{"compound": "BaSr2S3", "space_group": "P-3m1", "system": "holes", "method": "r2SCAN+SOC", "300 K Seebeck coefficient when doped to 1e+18 carriers per cubic centimeter [μV/K]": 552, "300 K Seebeck coefficient when doped to 1e+19 carriers per cubic centimeter [μV/K]": 357, "300 K Seebeck coefficient when doped to 1e+20 carriers per cubic centimeter [μV/K]": 182, "300 K Seebeck coefficient when doped to 1e+21 carriers per cubic centimeter [μV/K]": 69}
{"compound": "hexagonal Al₂CaO₄", "system": "holes", "method": "r2SCAN+SOC", "300 K Seebeck coefficient when doped to 1e+18 carriers per cubic centimeter [μV/K]": 644, "300 K Seebeck coefficient when doped to 1e+19 carriers per cubic centimeter [μV/K]": 447, "300 K Seebeck coefficient when doped to 1e+20 carriers per cubic centimeter [μV/K]": 252, "300 K Seebeck coefficient when doped to 1e+21 carriers per cubic centimeter [μV/K]": 81}
{"compound": "Sc₃BiS₆", "space_group": "P2₁/m, #11", "system": "holes", "method": "r2SCAN+SOC", "300 K Seebeck coefficient when doped to 1e+18 carriers per cubic centimeter [μV/K]": 528, "300 K Seebeck coefficient when doped to 1e+19 carriers per cubic centimeter [μV/K]": 331, "300 K Seebeck coefficient when doped to 1e+20 carriers per cubic centimeter [μV/K]": 146, "300 K Seebeck coefficient when doped to 1e+21 carriers per cubic centimeter [μV/K]": 44}
{"compound": "Zn₂MgS₃", "space_group": "Imm2, #44", "system": "holes", "method": "r2SCAN+SOC", "300 K Seebeck coefficient when doped to 1e+18 carriers per cubic centimeter [μV/K]": 611, "300 K Seebeck coefficient when doped to 1e+19 carriers per cubic centimeter [μV/K]": 414, "300 K Seebeck coefficient when doped to 1e+20 carriers per cubic centimeter [μV/K]": 230, "300 K Seebeck coefficient when doped to 1e+21 carriers per cubic centimeter [μV/K]": 84}
{"compound": "SrBa₃N₂F₂", "space_group": "Cm, #8", "system": "holes", "method": "r2SCAN+SOC", "remark": "The undoped crystal's own electrons and holes change the coefficient by 10 μV/K or more up to 10¹⁸ per cm³ at 900 K, and the second set's often at heavier doping and lower temperature too. Those values hang on the gap, and on giving electrons and holes the same relaxation time. r2SCAN usually makes a gap too narrow. HSE06 gives these bands a gap of 2.14 eV; The holes are so heavy that they may hop rather than move in bands, which the calculation assumes", "300 K Seebeck coefficient when doped to 1e+18 carriers per cubic centimeter [μV/K]": 814, "300 K Seebeck coefficient when doped to 1e+19 carriers per cubic centimeter [μV/K]": 616, "300 K Seebeck coefficient when doped to 1e+20 carriers per cubic centimeter [μV/K]": 418, "300 K Seebeck coefficient when doped to 1e+21 carriers per cubic centimeter [μV/K]": 220}
{"compound": "ThSrBr₆", "space_group": "Pmma, #51", "system": "electron carriers", "method": "r2SCAN+SOC", "remark": "The electrons are so heavy that they may hop rather than move in bands, which the calculation assumes", "300 K Seebeck coefficient when doped to 1e+18 carriers per cubic centimeter [μV/K]": -721, "300 K Seebeck coefficient when doped to 1e+19 carriers per cubic centimeter [μV/K]": -522, "300 K Seebeck coefficient when doped to 1e+20 carriers per cubic centimeter [μV/K]": -325, "300 K Seebeck coefficient when doped to 1e+21 carriers per cubic centimeter [μV/K]": -132}
{"compound": "Ag2MgSiS4", "space_group": "I-4", "system": "holes", "method": "r2SCAN+SOC", "300 K Seebeck coefficient when doped to 1e+18 carriers per cubic centimeter [μV/K]": 644, "300 K Seebeck coefficient when doped to 1e+19 carriers per cubic centimeter [μV/K]": 447, "300 K Seebeck coefficient when doped to 1e+20 carriers per cubic centimeter [μV/K]": 258, "300 K Seebeck coefficient when doped to 1e+21 carriers per cubic centimeter [μV/K]": 111}
{"compound": "TiHfCa₂O₆", "space_group": "P2₁/c, #14", "system": "holes", "method": "r2SCAN+SOC", "300 K Seebeck coefficient when doped to 1e+18 carriers per cubic centimeter [μV/K]": 624, "300 K Seebeck coefficient when doped to 1e+19 carriers per cubic centimeter [μV/K]": 428, "300 K Seebeck coefficient when doped to 1e+20 carriers per cubic centimeter [μV/K]": 247, "300 K Seebeck coefficient when doped to 1e+21 carriers per cubic centimeter [μV/K]": 128}
{"compound": "Cs₃TaO₈", "space_group": "I-42m, #121", "system": "holes", "method": "r2SCAN+SOC", "remark": "The holes are so heavy that they may hop rather than move in bands, which the calculation assumes", "300 K Seebeck coefficient when doped to 1e+18 carriers per cubic centimeter [μV/K]": 762, "300 K Seebeck coefficient when doped to 1e+19 carriers per cubic centimeter [μV/K]": 564, "300 K Seebeck coefficient when doped to 1e+20 carriers per cubic centimeter [μV/K]": 366, "300 K Seebeck coefficient when doped to 1e+21 carriers per cubic centimeter [μV/K]": 170}
{"compound": "Ag2SO3", "space_group": "P21/c", "system": "holes", "method": "HSE06+SOC", "300 K Seebeck coefficient when doped to 1e+18 carriers per cubic centimeter [μV/K]": 623, "300 K Seebeck coefficient when doped to 1e+19 carriers per cubic centimeter [μV/K]": 425, "300 K Seebeck coefficient when doped to 1e+20 carriers per cubic centimeter [μV/K]": 232, "300 K Seebeck coefficient when doped to 1e+21 carriers per cubic centimeter [μV/K]": 72}
{"compound": "CaS₂O₃·6H₂O", "space_group": "P-1, #2", "system": "holes", "method": "HSE06+SOC", "remark": "The holes are so heavy that they may hop rather than move in bands, which the calculation assumes", "300 K Seebeck coefficient when doped to 1e+18 carriers per cubic centimeter [μV/K]": 790, "300 K Seebeck coefficient when doped to 1e+19 carriers per cubic centimeter [μV/K]": 592, "300 K Seebeck coefficient when doped to 1e+20 carriers per cubic centimeter [μV/K]": 393, "300 K Seebeck coefficient when doped to 1e+21 carriers per cubic centimeter [μV/K]": 191}
{"compound": "Ga₂GeSe", "space_group": "I-42d, #122", "system": "electron carriers", "method": "r2SCAN+SOC", "300 K Seebeck coefficient when doped to 1e+18 carriers per cubic centimeter [μV/K]": -143, "300 K Seebeck coefficient when doped to 1e+19 carriers per cubic centimeter [μV/K]": -44, "300 K Seebeck coefficient when doped to 1e+20 carriers per cubic centimeter [μV/K]": -73}
{"compound": "NbLiCs₂S₄", "space_group": "P-1, #2", "system": "holes", "method": "HSE06+SOC", "300 K Seebeck coefficient when doped to 1e+18 carriers per cubic centimeter [μV/K]": 651, "300 K Seebeck coefficient when doped to 1e+19 carriers per cubic centimeter [μV/K]": 453, "300 K Seebeck coefficient when doped to 1e+20 carriers per cubic centimeter [μV/K]": 259, "300 K Seebeck coefficient when doped to 1e+21 carriers per cubic centimeter [μV/K]": 101}
{"compound": "Er(OH)2Cl", "space_group": "P21/m", "system": "electrons", "method": "HSE06 hybrid DFT", "300 K Seebeck coefficient when doped to 1e+18 carriers per cubic centimeter [μV/K]": -489, "300 K Seebeck coefficient when doped to 1e+19 carriers per cubic centimeter [μV/K]": -294, "300 K Seebeck coefficient when doped to 1e+20 carriers per cubic centimeter [μV/K]": -122, "300 K Seebeck coefficient when doped to 1e+21 carriers per cubic centimeter [μV/K]": -39}
{"compound": "NiKIO₆", "space_group": "P312, #149", "system": "electron carriers", "method": "r2SCAN+SOC", "remark": "The electrons are so heavy that they may hop rather than move in bands, which the calculation assumes", "300 K Seebeck coefficient when doped to 1e+18 carriers per cubic centimeter [μV/K]": -757, "300 K Seebeck coefficient when doped to 1e+19 carriers per cubic centimeter [μV/K]": -558, "300 K Seebeck coefficient when doped to 1e+20 carriers per cubic centimeter [μV/K]": -361, "300 K Seebeck coefficient when doped to 1e+21 carriers per cubic centimeter [μV/K]": -170}
{"compound": "C2H2BrN3Zn", "space_group": "P21/c", "system": "holes", "method": "HSE06+SOC", "remark": "The holes are so heavy that they may hop rather than move in bands, which the calculation assumes", "300 K Seebeck coefficient when doped to 1e+18 carriers per cubic centimeter [μV/K]": 759, "300 K Seebeck coefficient when doped to 1e+19 carriers per cubic centimeter [μV/K]": 560, "300 K Seebeck coefficient when doped to 1e+20 carriers per cubic centimeter [μV/K]": 362, "300 K Seebeck coefficient when doped to 1e+21 carriers per cubic centimeter [μV/K]": 163}
{"compound": "VAlO₄", "space_group": "P-1, #2", "system": "electron carriers", "method": "HSE06+SOC", "remark": "The electrons are so heavy that they may hop rather than move in bands, which the calculation assumes", "300 K Seebeck coefficient when doped to 1e+18 carriers per cubic centimeter [μV/K]": -799, "300 K Seebeck coefficient when doped to 1e+19 carriers per cubic centimeter [μV/K]": -601, "300 K Seebeck coefficient when doped to 1e+20 carriers per cubic centimeter [μV/K]": -402, "300 K Seebeck coefficient when doped to 1e+21 carriers per cubic centimeter [μV/K]": -206}
{"compound": "TaBa₂Li₃N₄", "space_group": "C2/c, #15", "system": "holes", "method": "HSE06+SOC", "300 K Seebeck coefficient when doped to 1e+18 carriers per cubic centimeter [μV/K]": 730, "300 K Seebeck coefficient when doped to 1e+19 carriers per cubic centimeter [μV/K]": 532, "300 K Seebeck coefficient when doped to 1e+20 carriers per cubic centimeter [μV/K]": 334, "300 K Seebeck coefficient when doped to 1e+21 carriers per cubic centimeter [μV/K]": 144}
{"compound": "PKU-5 (Al4B6O15)", "system": "electrons", "method": "HSE06+SOC", "300 K Seebeck coefficient when doped to 1e+18 carriers per cubic centimeter [μV/K]": -428, "300 K Seebeck coefficient when doped to 1e+19 carriers per cubic centimeter [μV/K]": -235, "300 K Seebeck coefficient when doped to 1e+20 carriers per cubic centimeter [μV/K]": -81}
{"compound": "Ag2Sc2ZrS6", "space_group": "P-31m", "system": "holes", "method": "r2SCAN+SOC", "remark": "The undoped crystal's own electrons and holes change the coefficient by 10 μV/K or more up to 10¹⁸ per cm³ at 900 K, and the second set's often at heavier doping and lower temperature too. Those values hang on the gap, and on giving electrons and holes the same relaxation time. r2SCAN usually makes a gap too narrow. HSE06 gives these bands a gap of 1.69 eV", "300 K Seebeck coefficient when doped to 1e+18 carriers per cubic centimeter [μV/K]": 630, "300 K Seebeck coefficient when doped to 1e+19 carriers per cubic centimeter [μV/K]": 432, "300 K Seebeck coefficient when doped to 1e+20 carriers per cubic centimeter [μV/K]": 235, "300 K Seebeck coefficient when doped to 1e+21 carriers per cubic centimeter [μV/K]": 60}
{"compound": "NaPO₃NH₃", "space_group": "P6₃, #173", "system": "holes", "method": "r2SCAN+SOC", "remark": "The holes are so heavy that they may hop rather than move in bands, which the calculation assumes", "300 K Seebeck coefficient when doped to 1e+18 carriers per cubic centimeter [μV/K]": 788, "300 K Seebeck coefficient when doped to 1e+19 carriers per cubic centimeter [μV/K]": 590, "300 K Seebeck coefficient when doped to 1e+20 carriers per cubic centimeter [μV/K]": 391, "300 K Seebeck coefficient when doped to 1e+21 carriers per cubic centimeter [μV/K]": 195}
{"compound": "AlGa₂InS₆", "space_group": "C2/c, #15", "system": "electron carriers", "method": "r2SCAN+SOC", "300 K Seebeck coefficient when doped to 1e+18 carriers per cubic centimeter [μV/K]": -340, "300 K Seebeck coefficient when doped to 1e+19 carriers per cubic centimeter [μV/K]": -181, "300 K Seebeck coefficient when doped to 1e+20 carriers per cubic centimeter [μV/K]": -83, "300 K Seebeck coefficient when doped to 1e+21 carriers per cubic centimeter [μV/K]": -34}
{"compound": "Li5SbO5", "space_group": "C2/m", "system": "electrons", "method": "HSE06+SOC", "300 K Seebeck coefficient when doped to 1e+18 carriers per cubic centimeter [μV/K]": -416, "300 K Seebeck coefficient when doped to 1e+19 carriers per cubic centimeter [μV/K]": -224, "300 K Seebeck coefficient when doped to 1e+20 carriers per cubic centimeter [μV/K]": -75}
{"compound": "LaPS", "space_group": "Pnma, #62", "system": "electron carriers", "method": "HSE06+SOC", "300 K Seebeck coefficient when doped to 1e+18 carriers per cubic centimeter [μV/K]": -352, "300 K Seebeck coefficient when doped to 1e+19 carriers per cubic centimeter [μV/K]": -168, "300 K Seebeck coefficient when doped to 1e+20 carriers per cubic centimeter [μV/K]": -44}